{"compound": "O3 adsorbed on bare tetragonal W2N(001), of the β-Mo2N type", "system": "coverage 0.68 per nm², intact", "method": "r2SCAN+rVV10", "remark": "the surface is metastable, as it has a lower form; at best metastable, as a reacted form is lower in r2SCAN+rVV10", "shortest O_ads–W_surf bond distance [angstrom]": 2.12, "largest adsorption-induced change in O-O bond length [angstrom]": 0.193}